| Formula | Space group | Case | Functional | Remark | Ionization energy [eV] |
|---|---|---|---|---|---|
| SbGaSe2Te | - | sheet | DFT (PBEsol) | doubtful | 4.4 |
| HfSn₂S₆ | C2/m, no. 12 | nanosheet, 2-layer | DFT (LDA) | - | 6.7 |